| formula | symmetry | system | theory | remark | result |
|---|---|---|---|---|---|
| AlN (aluminum nitride) | - | C–vacancy complex (C_N–V_N), charge +3, spin 1/2, about Cs symmetry, nucleus: N with 4 Al at 1.88 to 1.92 Å, 3.08 Å from the atom with the most spin, mean of 2 alike | DFT-HSE06 | - | smallest-magnitude principal value of the ¹⁴N hyperfine tensor 2.70 MHz; ¹⁴N principal hyperfine coupling constant (middle by magnitude) 2.72 MHz; A(¹⁴N) principal value (largest in magnitude) 13.3 MHz; core spin-polarisation contribution to the ¹⁴N Fermi contact term -3.39 MHz |
| pair of neutral Al and Sr atoms in vacuum | - | head-on impact, CM-frame energies, lowest electronic state obtained | scalar-relativistic ωB97M-V | not checked against measurements | turning-point distance for a collision energy of 1 eV 2.434 Å; turning-point distance for a collision energy of 3 eV 2.114 Å; turning-point distance for a collision energy of 10 eV 1.697 Å; turning-point distance for a collision energy of 30 eV 1.358 Å; turning-point distance for a collision energy of 100 eV 1.024 Å; turning-point distance for a collision energy of 300 eV 0.734 Å |
| amorphous 3:1:1 indium-gallium-zinc oxide | - | O atom (neighbours In at 2.01 Å (which has 5 O), In at 2.08 Å (6 O), In at 2.16 Å (5 O); 2.69 Å from the defect) at an O vacancy (charge +2; the missing O was bonded to 2 In and 2 Zn; nearest metals Zn at 2.2 Å, In at 2.4 Å, In at 2.5 Å, Zn at 2.7 Å and Ga at 3.4 Å) | LAK on r2SCAN geometries | such values missed their lab check; a learned potential made the glass | ¹⁷O QCC (C_Q) 4.42 MHz; asymmetry parameter η of the electric field gradient tensor 0.53 |
| Cl substituting for Si at the coincidence interface of tetragonal MoSi2(110) with Ti(0001) | - | areal solute density 1/0.71 nm⁻², commensurate 4:9 surface cells, θ = 0.1°, ε(Ti) = 2.8%, 2.5% | DFT-r2SCAN | not checked against measurements; an idealized interface, with no sites tried inside the Ti; a lower structure may exist; a lower, rearranged form isn't counted; the conductor would break within itself first | free-surface segregation energy (substitutional, bulk MoSi2 reference, solute on the MoSi2 fracture face, negative = binding) -4.98 eV |
| low-density amorphous InGaZnO4 (4.75 g/cm³) | - | O atom (bonded to 4 Zn; 3.71 Å from the defect) at an O vacancy holding two H (charge +2; as one H on metal and a hydroxyl; the missing O was bonded to 1 In and 3 Zn; nearest metals Zn at 1.9 Å, In at 1.9 Å, Zn at 2.0 Å, Zn at 3.1 Å and Zn at 3.2 Å) | DFT-r2SCAN | such values missed their lab check; a learned potential made the glass | ¹⁷O QCC (C_Q) -2.64 MHz; asymmetry parameter η of the electric field gradient tensor 0.41 |
| gaseous SbS2⁻ | - | singlet, anion of: antimony disulfide | ωB97X-D3(BJ) | - | harmonic normal-mode frequency no. 1 of 3 counted from the lowest 161 1/cm; harmonic normal-mode frequency no. 2 of 3 counted from the lowest 464 1/cm; harmonic normal-mode frequency no. 3 of 3 counted from the lowest 467 1/cm |
| amorphous 1:4:1 indium-gallium-zinc oxide | - | O atom (bonded to 1 In and 2 Ga; 2.78 Å from the defect) at an O vacancy (charge +2; the missing O was bonded to 1 In and 2 Ga; nearest metals In at 2.2 Å, Ga at 2.7 Å, Ga at 2.8 Å, In at 3.3 Å and Ga at 3.5 Å) | DFT-r2SCAN | not checked against measurements; a learned potential made the glass; without the cell's charged background, about 0.2 eV higher per unit of positive charge; with the core hole its sign may differ | initial-state chemical shift of the O 1s binding energy from its mean in the defect-free film -0.21 eV; defect-induced initial-state shift in the O 1s binding energy of the same atom -0.44 eV |
| scission of surface-bound Al(CH3)Cl2 into surface-bound AlCl2 and CH3 on the Al/Rh termination of RhAl(110) | - | - | rev-vdW-DF2 | this method puts whole depositions too far uphill | ΔrE for separately adsorbed species 0.06 eV |
| Rh (rhodium metal) | #225 | calcium replacing rhodium at the intrinsic stacking fault on the (111) plane | PBEsol on r2SCAN geometries | not checked against measurements | segregation energy at the site closest to the fault plane (negative = bound) -0.232 eV |
| polar o-phase (Pca21) Hf0.5Zr0.5O2 (101) film with 6 layers of metal ions and vacuum on both sides | - | c as the polar axis, Hf and Zr alternating plane by plane, 37 Å² slab cell with 1 × (F replacing O on its negative face plus F⁻ added on its positive face) | one-shot HSE06 on r2SCAN+rVV10 orbitals and geometries | not checked against measurements | surface formation energy (mean of both faces, relative to the crystal and free HF and H2O at 0 K) 0.9 J/m^2; excess energy over the bulk monoclinic (P21/c) polymorph and free HF and H2O molecules at 0 K 422.5 meV per cation; bulk energy of the parent phase with respect to monoclinic P21/c bulk 66.1 meV per cation; ΔE per added surface charge pair vs. the bare slab (HF consumed, H2O released, ΔE < 0 is favorable) -3.563 eV; change in ionization potential relative to the bare film (from the bulk VBM, averaged over both surfaces) 0.44 eV |
| amorphous SiO2 with 4.1 OH per nm² | - | etch step (*O)3Si(OH) + HF(g) + H2O(g) → (*O)2SiF(OH) + *OH + H2O(g) (HF breaking the Si-O back bond, with H2O as the proton's relay), at a site where one Si atom starts bonded to O at 1.59, O at 1.61, O at 1.64, O at 1.65 Å, 1.45 nm² cell | transition-state theory on HSE06-D3(BJ)//r2SCAN+rVV10 | r2SCAN+rVV10 missed its lab check on barriers; one patch of a glass that a learned potential made; one site of one small amorphous model; the surface is metastable, as it has a lower form | common logarithm of the elementary-step rate constant in s⁻¹ at 25 °C, referenced to the adsorbed state -7.6; common logarithm of the elementary-step rate constant in s⁻¹ at 250 °C, referenced to the adsorbed state 0.4; common logarithm of the elementary-step rate constant in s⁻¹ at 600 °C, referenced to the adsorbed state 4.7 |
| Al3Ti | I4/mmm | free-standing 1.93 nm thick (001) film, D022 structure, 9 atomic layers, both faces Al-terminated | PBEsol on rescaled r2SCAN geometries | not checked against measurements | energy per atom relative to the bulk crystal at 0 K (excess atoms referenced to Al metal) 0.137 eV per atom; surface energy per nominal area at 0 K (excess atoms referenced to Al metal) 1.36 J/m^2 |
| GaN:Gd (33.3 cat%), layered hexagonal structure with the layers fixed flat | - | zero pressure, one Ga32Gd16N48 SQS | DFT-PBEsol | not checked against measurements | relative energy with respect to the wurtzite phase 252.4 meV per formula unit |
| N dangling bond (backed by three Ga) near the interface of SiO2 on GaN(1-100) | - | in the GaN, 0.9 Å away from interface 2 | DFT-HSE06 | one site in one model | net spin polarization N↑ − N↓ in charge state 0 1 μ_B; shortest bond length of the N atom, to Ga, charge state 0 1.93 Å; IAO partial charge on N (charge state 0) -0.56 e; largest atomic Hirshfeld spin population, on N, charge state 0 0.79 μ_B |
| the gas-phase dissociative ionization e⁻ + MoOCl3 → MoOCl2 + Cl⁺ + 2 e⁻ | - | - | PBE0-D3(BJ)//ωB97X-D3(BJ) | not checked against measurements | thermodynamic threshold energy at 0 K 16.31 eV |
| hydroxylated α-Al2O3(0001), with 15.3 bridging OH per nm² | - | surface Al atom (bonded to 5 O; 1.4 Å below the adsorbate-free surface's top heavy atom) beside intact adsorbed AlMe, coverage 0.73 per nm² | PBEsol ΔSCF on r2SCAN+rVV10 geometries | its lab check passed, but had no case like this; at best metastable, as a reacted form is lower; a bond of the surface opens | Al 2p3/2 CLS relative to the substrate component 0.40 eV |
| an O vacancy near the interface of amorphous SiO2 on amorphous InGaZnO4 | - | 0.3 Å into the amorphous SiO2 from interface 1, total charge 0, reaction: the O vacancy + H2 → 2 H on its cations | r2SCAN+rVV10 | one path at one site in one model; may include a change elsewhere in the stack; not checked against measurements | Ea (forward) 1.34 eV; reverse activation energy 2.21 eV; total-energy change from initial to final state -0.87 eV |
| CoCp(CO)2 adsorbed on 4H-SiC(0001), with one OH on each top Si atom | - | molecular adsorbate, areal density 1.02 nm⁻² | r2SCAN+rVV10 | not checked against measurements; an idealized termination | adsorption energy, defined as E(adsorbate/surface) − E(surface) − E(free adsorbate) -0.59 eV |
| gaseous Li(OAc) | - | name: (acetato)lithium | ωB97X-D3(BJ) | - | Hirshfeld charge q(Li) 0.59 e; Hirshfeld charge on the acetato ligand -0.59 e |
| TiSi2 (titanium disilicide) | #70 | O atoms dispersed at random in the lattice interstices, mean over directions with stationary atoms, 2.9 defects for every 100 sites of the host lattice | LDA + Kubo-Greenwood on PBEsol geometries | not checked against measurements; the interstitials may not be on their most stable site; another site could change it twofold or more | ρ_res 57.3 μΩ-cm; residual electrical resistivity normalized by defect concentration 20 μΩ cm per % of sites |
| conversion of surface-bound Al(CH3)2 and MoBr4 into surface-bound Al(CH3)2Br and MoBr3 on Mo(110) | - | - | harmonic transition-state theory on optB88-vdW//rev-vdW-DF2 | the same calculation in rev-vdW-DF2 missed its lab check on barriers; only an estimate, as no saddle converged; a reactant or product has no intact minimum | log10 of the forward rate coefficient in s⁻¹ per surface site at 200 °C, for unit coverages of the reactants 3.6; log10 of the forward rate coefficient in s⁻¹ per surface site at 300 °C, for unit coverages of the reactants 5.1; log10 of the forward rate coefficient in s⁻¹ per surface site at 400 °C, for unit coverages of the reactants 6.1 |
| Si2N2O (disilicon dinitride oxide) | #36 | B–vacancy complex (B_Si–V_N), charge -1, spin 1/2, about C1 symmetry, nucleus: N with 3 Si at 1.71 to 1.83 Å, 3.2 Å from the atom with the most spin | DFT-HSE06 | this charge is never the stable one | smallest-magnitude principal value of the ¹⁴N hyperfine tensor 26.6 MHz; ¹⁴N principal hyperfine coupling constant (middle by magnitude) 26.9 MHz; A(¹⁴N) principal value (largest in magnitude) 31.6 MHz; core spin-polarisation contribution to the ¹⁴N Fermi contact term -0.90 MHz |
| gas-phase dissociative ionization e⁻ + TeEtF → TeF⁺ + C2H5 + 2 e⁻ | - | - | CCSD(T)//ωB97X-D3(BJ) | not checked against measurements | thermodynamic threshold energy at 0 K 11.36 eV |
| bixbyite indium(III) oxide | - | C–vacancy complex (C_O–V_O), charge +1, spin 1/2, about C1 symmetry, nucleus: In with 5 O at 2.12 to 2.23 Å and 1 C at 2.45 Å, 2.45 Å from the atom with the most spin | DFT-HSE06 | this charge is never the stable one | ¹¹⁵In nuclear quadrupole coupling constant 82.8 MHz; ηQ 0.85; spin-up minus spin-down electron count in the atom's Voronoi cell 0.057 electrons; net s-electron spin within the atom's projector augmented-wave sphere 0.013 electrons; p-orbital spin population in the atom's PAW sphere 0.023 electrons; atomic d spin population ρd (PAW sphere) 0.016 electrons |